| Compound | Space group | Theory | Result |
|---|---|---|---|
| monoclinic Bi3SnAsS7 | Cm, no. 8 | DFT (PBEsol) | average distance between Bi and its 6 nearest neighbours 2.838 Å; average distance between As and its 6 nearest neighbours 2.626 Å |
| monoclinic Ge2BiSbSe5 | Cm, no. 8 | DFT (r2SCAN) | average distance between Bi and its 6 nearest neighbours 2.932 Å; average distance between Sb and its 6 nearest neighbours 2.929 Å |
| orthorhombic gold tin bismuth antimonide (Au6Sn2BiSb3) | Amm2, no. 38 | DFT (r2SCAN) | average distance between Bi and its 6 nearest neighbours 2.909 Å |
| In3BiSb2S6 | Cm | r²SCAN+rVV10 | average distance between Bi and its 6 nearest neighbours 2.839 Å; average distance between Sb and its 6 nearest neighbours 2.783 Å |
| monoclinic lanthanum bismuth oxide (LaBiO4) | C2/c, no. 15 | hybrid DFT (HSE06) | average distance between Bi and its 6 nearest neighbours 2.141 Å |
| Na2Ge2BiSbTe6 | Cm | DFT (PBEsol) | average distance between Bi and its 6 nearest neighbours 3.109 Å; average distance between Sb and its 6 nearest neighbours 3.052 Å |
| monoclinic Bi5AsSb2Se4Te8 | Pm, no. 6 | HSE06+D3 | average distance between Bi and its 6 nearest neighbours 3.074 Å; average distance between As and its 6 nearest neighbours 2.881 Å |
| monoclinic BiPTe3 | C2/m, no. 12 | r²SCAN+D3(BJ) | average distance between Bi and its 6 nearest neighbours 3.125 Å |